Relaxed structures from a DFT study of interstitial C near the interface of nitrided SiO2 on the polar faces of 4H-SiC

They can include metastable forms and reference structures, such as a clean host or a free molecule. Learned potentials proposed many of the starting structures, and made any amorphous part.

A periodic cell (C84H3N13O62Si122, charge -1, net moment 1 μB), relaxed in r2SCAN:
284
Lattice="11.0972 0 0 -0.4268 11.089 0 -0.4669 -0.38 26.8402" pbc="T T T"
C 8.007 0.707 0.547
C 2.043 2.058 0.731
C 0.242 7.947 0.694
C 10.15 2.951 0.805
C 6.342 6.526 0.793
C 3.355 7.288 0.771
N 5.027 1.385 0.934
C 1.236 5.065 0.87
N 8.396 8.787 0.895
N 5.425 9.566 0.893
N 2.486 10.249 0.937
N 10.568 10.97 0.905
N 7.116 3.611 0.983
N 4.219 4.288 0.977
N 9.266 5.825 1.009
Si 9.754 1.137 1.309
Si 4.981 7.835 1.31
Si 2.094 8.488 1.272
Si 10.077 9.281 1.298
Si 7.112 9.997 1.264
Si 1.612 0.307 1.369
Si 6.697 1.907 1.358
Si 3.781 2.605 1.368
Si 0.79 3.346 1.435
Si 8.793 4.143 1.44
Si 5.855 4.783 1.444
Si 2.984 5.604 1.374
Si 8.057 7.077 1.408
Si 4.162 10.752 1.364
Si -0.133 6.254 1.466
C 9.705 1.136 3.218
C 2.01 8.508 3.228
C 10.146 9.24 3.217
C 7.155 10.031 3.199
C 1.599 0.376 3.259
C 6.73 1.857 3.252
C 3.731 2.592 3.269
C 0.766 3.336 3.302
C 8.851 4.09 3.309
C 5.875 4.829 3.315
C 2.904 5.557 3.292
C -0.097 6.289 3.322
C 8.003 7.058 3.289
C 5.043 7.788 3.25
C 4.162 10.735 3.26
Si 8.86 10.487 3.845
Si 6.295 0.138 3.88
Si 3.308 0.869 3.892
Si 0.323 1.605 3.883
Si 8.427 2.354 3.89
Si 5.443 3.093 3.901
Si 2.478 3.842 3.909
Si 10.57 4.565 3.922
Si 7.573 5.332 3.924
Si 4.597 6.074 3.904
Si 1.625 6.793 3.893
Si 9.713 7.538 3.904
Si 6.722 8.3 3.878
Si 3.729 8.999 3.864
Si 0.751 9.73 3.869
C 6.293 0.136 5.79
C 3.305 0.872 5.794
C 0.316 1.606 5.782
C 8.428 2.35 5.789
C 5.447 3.091 5.796
C 2.463 3.831 5.804
C 10.565 4.568 5.808
C 7.574 5.325 5.811
C 4.596 6.061 5.803
C 1.605 6.79 5.8
C 9.706 7.536 5.798
C 6.721 8.284 5.792
C 3.726 9.005 5.785
C 0.741 9.736 5.78
C 8.854 10.481 5.76
Si 1.596 0.367 6.395
Si 9.706 1.109 6.392
Si 6.721 1.857 6.414
Si 3.74 2.598 6.409
Si 0.753 3.333 6.405
Si 8.849 4.084 6.404
Si 5.865 4.824 6.418
Si 2.891 5.562 6.41
Si -0.108 6.304 6.405
Si 7.998 7.05 6.42
Si 5.011 7.784 6.413
Si 2.023 8.512 6.416
Si 10.135 9.258 6.408
Si 7.147 9.998 6.409
Si 4.155 10.726 6.411
C 1.595 0.363 8.285
C 9.702 1.102 8.279
C 6.718 1.86 8.312
C 3.744 2.6 8.295
C 0.747 3.333 8.294
C 8.839 4.086 8.283
C 5.859 4.819 8.315
C 2.888 5.56 8.298
C -0.122 6.306 8.291
C 7.994 7.042 8.319
C 5.004 7.776 8.315
C 2.016 8.509 8.325
C 10.13 9.258 8.31
C 7.139 9.994 8.31
C 4.151 10.725 8.317
Si -0.105 -0.109 8.934
Si 7.998 0.627 8.934
Si 5.007 1.363 8.939
Si 2.045 2.076 8.888
Si 10.104 2.835 8.867
Si 7.141 3.591 8.933
Si 4.154 4.324 8.944
Si 1.174 5.092 8.888
Si 9.278 5.802 8.93
Si 6.282 6.545 8.942
Si 0.302 8.019 8.949
Si 8.423 8.77 8.94
Si 5.431 9.493 8.946
Si 3.298 7.277 8.954
Si 2.44 10.232 8.953
C 10.091 2.832 10.722
C -0.103 -0.101 10.847
C 7.995 0.63 10.837
C 4.998 1.361 10.84
C 2.05 2.063 10.756
C 7.143 3.594 10.834
C 1.169 5.101 10.755
C 9.275 5.797 10.836
C 6.279 6.542 10.843
C 8.422 8.775 10.84
C 4.151 4.323 10.858
C 3.284 7.267 10.868
C 0.285 8.013 10.865
C 5.42 9.481 10.853
C 2.429 10.224 10.873
Si 0.737 3.33 11.156
Si 9.715 1.14 11.439
Si 6.705 1.869 11.441
Si 8.87 4.061 11.439
Si 7.993 7.043 11.437
Si 1.595 0.389 11.507
Si 3.709 2.595 11.464
Si 5.867 4.818 11.475
Si 2.849 5.535 11.486
Si -0.119 6.271 11.485
Si 4.99 7.748 11.495
Si 1.988 8.491 11.492
Si 10.125 9.276 11.481
Si 7.126 9.995 11.457
Si 4.144 10.72 11.467
C 0.735 3.321 12.883
C 9.728 1.166 13.342
C 6.686 1.879 13.313
C 7.995 7.051 13.304
C 7.115 10.003 13.347
C 3.69 2.604 13.378
C 8.899 4.048 13.365
C 5.899 4.827 13.391
C 2.823 5.496 13.426
C -0.134 6.245 13.439
C 4.967 7.718 13.424
C 1.966 8.477 13.383
C 10.114 9.305 13.398
C 4.137 10.703 13.364
C 1.593 0.408 13.511
Si 6.258 0.153 13.944
Si 0.36 1.833 13.91
Si 8.408 2.355 13.928
Si 2.214 3.731 13.895
Si -0.376 4.378 13.906
Si 7.651 5.325 13.924
Si 3.68 8.974 13.944
Si 3.336 0.882 14.016
Si 5.424 3.124 13.989
Si 9.672 7.574 13.96
Si 6.699 8.258 13.976
Si 8.808 10.549 13.952
Si 4.547 5.957 14.053
Si 1.557 6.717 14.074
Si 0.718 9.733 14.089
C 0.736 3.3 15.205
O 7.899 5.452 15.547
H 6.711 8.254 15.457
O 3.648 0.966 15.643
O 8.392 2.192 15.57
O 3.472 8.918 15.571
O 8.562 10.739 15.592
N 6.308 0.401 15.686
O 4.534 5.671 15.696
N 9.481 7.766 15.672
N 5.385 3.103 15.753
N 0.73 9.402 15.845
N 1.597 6.756 15.851
Si 7.925 0.755 16.192
Si 5.074 1.461 16.289
H 0.722 3.275 16.295
Si 2.123 8.382 16.302
Si 8.936 6.32 16.435
Si 4.991 4.488 16.733
O 10.3 5.432 16.697
Si 10.452 8.756 16.708
Si 0.568 6.226 17.164
O 6.069 5.189 17.739
O 0.01 7.66 17.725
O 7.888 0.884 17.769
O 3.886 3.9 17.814
O 8.166 6.78 17.753
O 2.611 8.246 17.821
O 9.691 9.63 17.841
O 4.947 1.514 17.907
Si 6.806 6.39 18.526
O 1.088 5.611 18.593
Si 3.953 2.539 18.709
O 5.887 7.716 18.686
O 0.215 0.601 18.776
O 2.491 1.868 18.783
O 1.973 10.304 19.185
Si 9.935 10.444 19.213
Si 7.548 0.392 19.26
Si 2.415 8.758 19.327
O 5.95 10.355 19.306
Si 1.696 0.646 19.434
O 8.932 -0.233 19.77
Si 5.464 8.86 19.757
O 0.206 3.144 20.038
O 7.332 5.915 19.968
Si 0.588 6.325 20.004
O 3.873 8.777 20.015
O 7.286 1.725 20.125
O 10.039 6.205 20.09
O 1.368 7.773 20.092
O 4.465 2.73 20.217
O -0.451 9.811 20.565
O 8.726 3.914 20.806
Si 8.695 5.546 20.757
O 1.508 0.774 21.051
C 0.13 3.052 21.161
O 6.155 8.507 21.166
Si 7.753 2.725 21.321
O 1.051 5.55 21.349
Si 4.975 2.6 21.744
Si 0.176 10.716 21.788
O 6.38 3.4 21.865
O 7.663 10.393 22.138
O 5.325 1.079 22.203
O 8.518 6.094 22.252
O 8.489 1.868 22.481
Si 6.629 9.226 22.521
O 10.509 0.242 22.672
O 3.83 3.138 22.722
O 1.171 9.962 22.804
Si 1.244 5.766 22.942
Si 8.941 0.389 22.972
O 2.415 6.84 23.097
O 5.411 9.883 23.347
O 7.314 8.134 23.444
Si 7.684 6.576 23.539
Si 5.253 0.271 23.609
O 1.737 4.394 23.615
O 6.343 5.691 23.72
O -0.091 6.225 23.716
Si 3.321 7.972 23.789
O 3.701 0.149 23.967
Si 3.099 3.669 24.058
Si 1.96 10.325 24.19
O 8.599 0.056 24.534
O 4.474 7.277 24.674
O 6.123 0.952 24.811
O 4.144 4.646 24.796
O 8.634 6.527 24.825
O 2.413 8.901 24.795
Si 5.203 5.858 24.868
O 2.612 2.495 25.051
Si 10.145 6.074 25.089
O 1.458 0.097 25.173
O -0.064 2.142 25.218
O 8.281 2.399 25.354
O 10.021 4.479 25.418
Si 7.603 0.903 25.525
Si 1.403 1.631 25.711
Si 9.749 2.934 25.83
O -0.249 7.135 26.119
O 6.062 5.909 26.222
H 0.796 4.688 26.619

A periodic cell (C84H3N13O62Si122, charge -1, net moment 1 μB), relaxed in r2SCAN:
284
Lattice="11.0972 0 0 -0.4268 11.089 0 -0.4669 -0.38 26.8402" pbc="T T T"
C 7.973 0.68 0.58
C 3.29 7.389 0.572
C 2.007 2.075 0.7
C 0.163 7.959 0.707
C 10.101 2.911 0.831
C 1.186 5.078 0.837
C 6.304 6.513 0.751
N 4.993 1.4 0.922
N 4.18 4.312 0.943
N 8.353 8.795 0.898
N 5.389 9.588 0.879
N 10.528 10.977 0.917
N 7.083 3.613 0.982
N 9.228 5.836 1.024
N 2.436 10.283 0.968
Si 9.71 1.126 1.342
Si 3.74 2.614 1.341
Si 2.932 5.58 1.319
Si 4.993 7.875 1.271
Si 1.986 8.571 1.299
Si 10.023 9.3 1.313
Si 7.085 10.014 1.279
Si 1.562 0.346 1.367
Si 6.671 1.909 1.353
Si 0.745 3.343 1.413
Si 8.76 4.137 1.437
Si 5.827 4.786 1.435
Si 8.019 7.084 1.397
Si 4.126 10.785 1.368
Si -0.18 6.264 1.478
C 9.672 1.139 3.237
C 6.7 1.867 3.246
C 3.702 2.613 3.243
C 2.876 5.603 3.226
C 4.991 7.793 3.192
C 1.981 8.515 3.207
C 10.11 9.253 3.221
C 7.118 10.038 3.202
C 1.565 0.399 3.254
C 0.736 3.353 3.282
C 8.82 4.099 3.304
C 5.842 4.837 3.3
C -0.131 6.298 3.322
C 7.963 7.068 3.276
C 4.133 10.755 3.253
Si 6.268 0.154 3.883
Si 3.277 0.892 3.885
Si 0.291 1.623 3.887
Si 8.396 2.365 3.895
Si 5.416 3.103 3.893
Si 2.448 3.862 3.878
Si 10.538 4.574 3.92
Si 7.544 5.34 3.919
Si 4.571 6.082 3.882
Si 1.586 6.806 3.886
Si 9.676 7.55 3.904
Si 6.688 8.309 3.864
Si 3.701 9.023 3.852
Si 0.713 9.754 3.865
Si 8.826 10.497 3.861
C 6.273 0.153 5.782
C 3.286 0.893 5.78
C 0.297 1.626 5.777
C 8.407 2.366 5.785
C 5.428 3.108 5.783
C 2.446 3.859 5.772
C 10.544 4.583 5.798
C 7.552 5.339 5.8
C 4.573 6.079 5.776
C 1.586 6.807 5.782
C 9.683 7.551 5.79
C 6.691 8.296 5.771
C 3.707 9.021 5.763
C 0.725 9.751 5.765
C 8.832 10.494 5.762
Si 1.579 0.388 6.391
Si 9.687 1.127 6.393
Si 6.703 1.876 6.414
Si 3.723 2.621 6.399
Si 0.736 3.355 6.399
Si 8.829 4.099 6.404
Si 5.846 4.84 6.412
Si 2.873 5.582 6.402
Si -0.129 6.319 6.401
Si 7.975 7.064 6.415
Si 4.99 7.799 6.407
Si 2.006 8.528 6.411
Si 10.116 9.272 6.407
Si 7.124 10.013 6.406
Si 4.137 10.746 6.405
C 1.586 0.383 8.27
C 9.691 1.123 8.271
C 6.708 1.88 8.302
C 3.733 2.623 8.279
C 0.74 3.356 8.28
C 8.829 4.106 8.276
C 5.849 4.838 8.302
C 2.88 5.58 8.283
C -0.129 6.325 8.279
C 7.983 7.061 8.307
C 4.994 7.793 8.3
C 2.008 8.527 8.309
C 10.122 9.277 8.298
C 7.128 10.012 8.298
C 4.141 10.744 8.301
Si -0.114 -0.087 8.928
Si 7.989 0.647 8.932
Si 4.999 1.386 8.932
Si 2.037 2.098 8.881
Si 10.098 2.857 8.864
Si 7.133 3.611 8.934
Si 4.146 4.345 8.943
Si 1.169 5.114 8.886
Si 9.272 5.822 8.93
Si 6.274 6.563 8.939
Si 3.291 7.295 8.949
Si 0.295 8.038 8.944
Si 8.415 8.789 8.934
Si 5.422 9.511 8.941
Si 2.432 10.253 8.945
C 2.052 2.09 10.741
C 10.095 2.855 10.714
C 1.175 5.126 10.748
C -0.101 -0.076 10.83
C 7.996 0.651 10.827
C 5.001 1.387 10.825
C 7.146 3.616 10.829
C 9.281 5.818 10.83
C 6.283 6.56 10.833
C 0.287 8.036 10.848
C 8.422 8.797 10.824
C 5.422 9.499 10.839
C 4.155 4.347 10.851
C 3.288 7.287 10.854
C 2.432 10.249 10.852
Si 0.741 3.355 11.154
Si 9.718 1.163 11.438
Si 6.709 1.891 11.443
Si 8.875 4.082 11.444
Si 7.998 7.066 11.433
Si 1.599 0.415 11.495
Si 3.713 2.62 11.462
Si 5.873 4.839 11.484
Si 2.856 5.559 11.496
Si -0.111 6.296 11.49
Si 4.995 7.764 11.493
Si 1.992 8.515 11.477
Si 10.127 9.301 11.467
Si 7.128 10.015 11.452
Si 4.15 10.746 11.453
C 0.746 3.352 12.878
C 9.738 1.19 13.335
C 6.699 1.898 13.311
C 8.011 7.078 13.292
C 1.981 8.509 13.349
C 7.125 10.024 13.337
C 4.155 10.734 13.335
C 3.702 2.63 13.369
C 8.915 4.067 13.364
C 5.917 4.846 13.398
C 2.841 5.523 13.435
C -0.113 6.276 13.438
C 4.982 7.734 13.414
C 10.127 9.337 13.367
C 1.606 0.44 13.475
Si 6.273 0.173 13.948
Si 0.374 1.859 13.899
Si 8.419 2.373 13.94
Si 2.225 3.756 13.896
Si -0.358 4.408 13.915
Si 7.676 5.353 13.926
Si 9.691 7.613 13.95
Si 3.697 9.005 13.907
Si 8.819 10.57 13.945
Si 3.349 0.903 13.997
Si 5.438 3.139 14
Si 6.712 8.279 13.971
Si 4.568 5.971 14.085
Si 1.584 6.765 14.087
Si 0.734 9.769 14.056
C 0.752 3.314 15.199
O 7.967 5.496 15.532
H 6.722 8.273 15.451
O 3.503 8.993 15.519
O 3.654 0.972 15.618
O 8.401 2.194 15.58
N 9.506 7.837 15.65
O 8.574 10.75 15.58
N 6.325 0.406 15.692
O 4.598 5.663 15.727
N 5.4 3.093 15.756
N 1.661 6.851 15.843
N 0.753 9.478 15.794
Si 7.943 0.753 16.217
Si 5.072 1.453 16.296
H 0.739 3.295 16.288
Si 2.156 8.486 16.279
Si 9.026 6.363 16.409
O 10.4 5.496 16.612
Si -0.599 8.821 16.686
Si 5.071 4.474 16.772
Si 0.641 6.295 17.187
O 6.234 5.105 17.724
O 8.293 6.79 17.747
O 0.058 7.736 17.689
O 7.952 0.848 17.801
O 2.679 8.523 17.773
O 9.802 9.741 17.823
O 4.921 1.465 17.904
O 4.001 3.886 17.879
O 1.185 5.66 18.536
Si 7.006 6.261 18.56
O 6.05 7.555 18.74
Si 4.053 2.538 18.801
O 0.365 0.617 18.919
O 2.571 1.956 19.055
Si 7.689 0.32 19.306
Si 2.559 8.828 19.342
O 6.136 10.241 19.309
Si 10.088 10.43 19.26
O 2.176 10.401 19.442
Si 1.803 0.693 19.67
Si 5.623 8.747 19.745
O 9.08 -0.277 19.828
O 7.683 5.698 19.902
O 1.539 7.791 19.977
O 4.042 8.736 19.967
O 7.442 1.624 20.222
O 4.76 2.629 20.236
Si 1.028 6.221 20.242
O 10.438 5.88 20.342
C 2.492 4.977 20.497
O 3.64 5.268 20.593
O -0.318 9.722 20.587
Si 8.982 5.37 20.838
O 8.971 3.739 20.973
O 6.303 8.365 21.155
O 1.488 0.743 21.28
Si 7.946 2.587 21.438
Si 5.138 2.478 21.79
Si 0.261 10.536 21.891
O 6.564 3.219 22.032
O 1.196 6.496 21.953
O 5.363 0.922 22.231
O 7.593 10.387 22.188
O 8.51 5.982 22.271
Si 6.652 9.129 22.512
O 8.701 1.736 22.598
O 3.955 2.994 22.741
O 10.552 -0.104 22.821
O 1.268 9.751 22.905
Si 9.008 0.22 23.059
O 1.764 4.307 23.34
O 5.335 9.653 23.28
Si 1.15 5.815 23.363
O 7.454 8.123 23.444
Si 7.652 6.532 23.498
Si 5.257 0.061 23.593
O 6.199 5.812 23.635
Si 3.089 3.615 23.934
O -0.375 5.896 23.853
O 3.73 -0.03 24.048
Si 1.981 10.184 24.302
O 8.644 -0.101 24.629
O 1.945 6.452 24.624
O 4.088 4.621 24.729
O 6.131 0.706 24.819
Si 5.157 5.821 24.86
O 8.41 6.386 24.913
O 2.547 2.502 24.991
O 4.374 7.236 25.001
O 1.449 0.074 25.164
O -0.125 2.101 25.213
Si 9.909 5.953 25.221
O 2.358 8.908 25.209
O 8.208 2.263 25.377
Si 7.588 0.75 25.536
Si 2.845 7.403 25.52
O 9.821 4.381 25.611
Si 1.369 1.614 25.657
Si 9.659 2.813 25.855
O 6.037 5.721 26.22
O -0.422 7.098 26.155
H 0.711 4.692 26.586

A periodic cell (C84H3N13O62Si122, charge -2), relaxed in r2SCAN:
284
Lattice="11.0972 0 0 -0.4268 11.089 0 -0.4669 -0.38 26.8402" pbc="T T T"
C 7.997 0.73 0.564
C 0.188 7.99 0.628
C 2.032 2.087 0.671
C 10.135 2.976 0.793
C 6.296 6.552 0.774
C 3.342 7.327 0.792
N 5.016 1.411 0.926
C 1.228 5.092 0.889
N 8.376 8.813 0.896
N 5.413 9.592 0.896
N 2.478 10.284 0.926
N 10.553 10.998 0.906
N 7.098 3.634 0.98
N 4.203 4.317 0.961
N 9.238 5.834 0.997
Si 2.057 8.519 1.227
Si 1.599 0.34 1.339
Si 9.745 1.166 1.305
Si 3.762 2.632 1.336
Si 4.965 7.865 1.323
Si 10.062 9.306 1.3
Si 7.102 10.021 1.264
Si 6.686 1.931 1.353
Si 0.777 3.374 1.412
Si 8.783 4.164 1.423
Si 5.837 4.808 1.431
Si 2.963 5.635 1.37
Si -0.156 6.289 1.411
Si 8.037 7.093 1.367
Si 4.148 10.779 1.353
C 1.586 0.404 3.243
C 9.692 1.16 3.219
C 1.983 8.534 3.211
C 10.123 9.27 3.221
C 7.139 10.054 3.203
C 6.715 1.879 3.251
C 3.714 2.615 3.251
C 0.754 3.354 3.29
C 8.836 4.109 3.302
C 5.859 4.851 3.308
C 2.895 5.583 3.293
C -0.116 6.316 3.294
C 7.981 7.078 3.268
C 5.027 7.814 3.259
C 4.147 10.759 3.255
Si 8.844 10.511 3.843
Si 6.28 0.159 3.874
Si 3.293 0.893 3.877
Si 0.311 1.628 3.872
Si 8.414 2.376 3.883
Si 5.427 3.114 3.887
Si 2.463 3.865 3.894
Si 10.557 4.591 3.899
Si 7.561 5.353 3.909
Si 4.584 6.096 3.899
Si 1.603 6.818 3.872
Si 9.696 7.558 3.883
Si 6.711 8.32 3.87
Si 3.705 9.022 3.85
Si 0.732 9.755 3.854
C 6.281 0.153 5.788
C 3.294 0.891 5.786
C 0.306 1.624 5.777
C 8.417 2.367 5.787
C 5.435 3.109 5.789
C 2.453 3.849 5.796
C 10.556 4.587 5.795
C 7.563 5.342 5.804
C 4.587 6.078 5.802
C 1.592 6.809 5.79
C 9.694 7.553 5.788
C 6.712 8.301 5.79
C 3.712 9.023 5.779
C 0.73 9.757 5.773
C 8.841 10.5 5.761
Si 1.585 0.385 6.386
Si 9.696 1.127 6.385
Si 6.71 1.875 6.406
Si 3.73 2.616 6.4
Si 0.742 3.352 6.393
Si 8.84 4.102 6.393
Si 5.856 4.84 6.41
Si 2.879 5.58 6.399
Si -0.119 6.321 6.392
Si 7.988 7.066 6.412
Si 5.001 7.801 6.405
Si 2.01 8.529 6.405
Si 10.124 9.274 6.397
Si 7.137 10.015 6.403
Si 4.143 10.743 6.402
C 1.589 0.376 8.28
C 9.695 1.115 8.275
C 6.711 1.873 8.308
C 3.737 2.614 8.291
C 0.74 3.347 8.289
C 8.833 4.099 8.279
C 5.854 4.831 8.312
C 2.881 5.573 8.294
C -0.128 6.318 8.285
C 7.988 7.053 8.317
C 4.997 7.788 8.312
C 2.009 8.521 8.32
C 10.124 9.269 8.305
C 7.132 10.006 8.308
C 4.144 10.738 8.313
Si -0.112 -0.097 8.926
Si 7.992 0.639 8.929
Si 5.001 1.375 8.933
Si 2.038 2.089 8.881
Si 10.099 2.848 8.861
Si 7.136 3.603 8.929
Si 4.148 4.337 8.94
Si 1.168 5.104 8.883
Si 9.274 5.813 8.927
Si 6.277 6.556 8.939
Si 3.292 7.289 8.949
Si 0.297 8.03 8.943
Si 8.418 8.78 8.934
Si 5.424 9.504 8.941
Si 2.433 10.243 8.946
C 2.047 2.072 10.75
C 10.09 2.839 10.719
C -0.106 -0.094 10.841
C 7.993 0.637 10.834
C 4.996 1.368 10.837
C 7.142 3.6 10.833
C 1.168 5.109 10.753
C 9.277 5.803 10.839
C 6.279 6.548 10.844
C 8.421 8.781 10.836
C 4.15 4.332 10.86
C 3.283 7.274 10.867
C 0.284 8.02 10.863
C 5.418 9.486 10.85
C 2.426 10.231 10.869
Si 0.736 3.337 11.152
Si 9.713 1.146 11.437
Si 6.704 1.874 11.44
Si 8.869 4.064 11.439
Si 7.995 7.049 11.437
Si 1.592 0.396 11.498
Si 3.707 2.602 11.459
Si 5.868 4.824 11.48
Si 2.846 5.545 11.489
Si -0.115 6.278 11.489
Si 4.989 7.752 11.496
Si 1.988 8.496 11.492
Si 10.124 9.283 11.476
Si 7.125 9.999 11.451
Si 4.143 10.725 11.461
C 0.736 3.325 12.88
C 9.729 1.167 13.343
C 6.688 1.877 13.313
C 8.003 7.054 13.306
C 7.117 10.002 13.341
C 3.69 2.606 13.373
C 8.903 4.042 13.366
C 5.907 4.825 13.404
C 2.822 5.501 13.432
C 4.97 7.715 13.429
C 1.971 8.48 13.385
C 10.12 9.309 13.391
C 4.14 10.704 13.355
C 1.593 0.412 13.498
C -0.123 6.249 13.451
Si 6.262 0.149 13.94
Si 0.362 1.835 13.904
Si 8.408 2.35 13.939
Si 2.215 3.733 13.894
Si -0.372 4.38 13.907
Si 7.668 5.327 13.931
Si 3.685 8.975 13.945
Si 8.81 10.547 13.95
Si 3.335 0.88 14.003
Si 5.425 3.116 13.991
Si 9.684 7.578 13.959
Si 6.704 8.258 13.976
Si 4.546 5.948 14.065
Si 1.568 6.727 14.11
Si 0.725 9.738 14.084
C 0.738 3.298 15.203
O 7.97 5.448 15.543
H 6.723 8.255 15.457
O 3.636 0.947 15.629
O 8.384 2.171 15.583
O 3.489 8.928 15.572
O 8.56 10.726 15.588
N 6.308 0.38 15.682
O 4.508 5.627 15.7
N 9.523 7.771 15.667
N 5.376 3.07 15.753
N 0.746 9.425 15.836
N 1.633 6.787 15.896
Si 7.922 0.729 16.21
Si 5.063 1.426 16.284
H 0.723 3.274 16.292
Si 2.139 8.429 16.332
Si 8.994 6.328 16.44
Si 5.009 4.455 16.737
O 10.354 5.448 16.735
Si -0.614 8.765 16.708
Si 0.612 6.246 17.239
O 6.134 5.177 17.648
O 8.202 6.827 17.726
O 0.041 7.69 17.744
O 7.892 0.82 17.791
O 9.729 9.66 17.825
O 4.927 1.433 17.895
O 3.982 3.863 17.888
O 2.608 8.435 17.858
Si 6.892 6.31 18.509
O 1.141 5.618 18.651
O 0.325 0.577 18.76
Si 4.036 2.489 18.772
O 5.963 7.606 18.782
O 2.53 1.936 18.933
Si 10.029 10.433 19.212
Si 7.628 0.325 19.307
Si 2.48 8.805 19.421
O 6.058 10.261 19.366
O 2.115 10.387 19.457
Si 1.732 0.7 19.563
O 9.035 -0.256 19.796
O 7.483 5.62 19.815
Si 5.563 8.774 19.84
O 1.43 7.776 20.107
O 3.965 8.713 20.053
O 7.397 1.653 20.185
O 4.677 2.579 20.237
O 10.139 6.096 20.177
Si 0.709 6.269 20.157
C 3.818 5.681 20.609
O -0.353 9.792 20.551
Si 8.771 5.42 20.779
O 8.898 3.793 20.919
O 1.349 0.899 21.133
O 4.785 5.631 21.182
O 6.268 8.4 21.235
Si 7.907 2.611 21.409
Si 5.112 2.354 21.788
Si 0.227 10.67 21.823
O 6.501 3.17 22.012
O 8.296 6.053 22.146
O 5.365 0.802 22.22
O 7.64 10.384 22.193
O 8.702 1.77 22.532
Si 1.172 5.779 22.473
Si 6.737 9.114 22.604
O 3.912 2.818 22.716
O 1.348 9.957 22.724
O 10.557 -0.031 22.811
O 1.935 4.391 22.901
O 2.161 7.005 22.906
Si 9.009 0.273 23.061
O -0.256 5.942 23.237
O 5.464 9.642 23.436
O 7.594 8.14 23.514
Si 7.764 6.527 23.586
Si 5.304 0.033 23.663
Si 3.05 3.637 23.8
O 6.25 5.927 23.765
O 3.799 -0.157 24.151
Si 1.95 10.174 24.229
Si 2.327 7.183 24.544
O 8.64 0.008 24.622
O 4.135 4.528 24.601
O 8.846 6.229 24.69
O 6.16 0.839 24.798
Si 5.03 5.866 24.833
O 3.942 7.052 24.755
O 2.354 2.623 24.852
Si -0.569 6.017 24.92
O 1.994 8.732 24.919
O 1.489 0.093 25.114
O 1.261 6.121 25.144
O -0.197 1.954 25.204
O 8.255 2.412 25.352
O 10.273 4.413 25.407
Si 7.619 0.896 25.539
Si 1.337 1.623 25.623
Si 9.752 2.942 25.797
O -0.655 7.305 26.094
O 5.901 5.95 26.194
H 0.833 4.713 26.644
